{"formula": "AgMn4O8 (silver manganese oxide)", "sg": "R-3m", "case": "+1.6% uniaxial strain parallel to [11-20]", "xc": "MACE-MPA-0 (machine-learned potential)", "energy relative to the unstrained cell [meV/atom]": -3.721, "uniaxial stress, positive in tension [GPa]": 1.155}
{"formula": "La2Sc2InGa2N7", "sg": "Imm2", "xc": "PET-OMAD-S (machine-learned potential)", "formation energy [eV/atom]": -0.81}
{"formula": "SnGeSb4S8", "case": "sheet", "xc": "DFT-LDA", "ionization potential [eV]": 5.59}
{"formula": "Hf-W compound HfW", "sg": "R-3m", "xc": "WC", "density of states within about 0.2 eV of the Fermi level [states/eV per atom]": 1.331, "mean Fermi velocity [10⁵ m/s]": 4.636}
{"formula": "Mg3ZnSn2O8 (magnesium zinc tin oxide)", "sg": "R-3m", "xc": "DFT (PBEsol)", "formation energy [eV/atom]": -2.11}
{"formula": "TaSbO5", "sg": "I4mm", "xc": "LDA+U", "lowest optical phonon at the zone centre (negative if imaginary) [cm⁻¹]": -167.2}
{"formula": "HoPtSb (holmium platinum antimonide)", "sg": "F-43m", "xc": "r2SCAN meta-GGA", "volume [Å³/atom]": 23.9}
{"formula": "Mn-Fe-Pd-Ni compound MnFePd3Ni3", "sg": "P4mm", "xc": "DFT (PBE)", "calculated band gap [eV]": 0.00}
{"formula": "ordered PtS1.5Se0.5", "case": "2D sheet", "xc": "rSCAN", "remark": "doubtful", "ionization potential [eV]": 6.22}
{"formula": "La2MnAlO6 (lanthanum manganese aluminum oxide)", "sg": "P4/mmm", "xc": "DFT (PBE)", "density of states at the Fermi level [states/eV per atom]": 0.272, "spin polarisation near the Fermi level [%]": -59.95, "largest spin moment on one atom [μB]": 2.708}
{"formula": "Pt2Ni2GeSi3", "sg": "Pm", "case": "+2% biaxial strain in the (010) plane", "xc": "LAK", "density of states within about 0.2 eV of the Fermi level [states/eV per atom]": 0.339}
{"formula": "InTaSe4 (indium tantalum selenide)", "sg": "P2/m", "xc": "PBE+D3(BJ)", "mean distance from the In site to its 6 nearest neighbours [Å]": 2.753}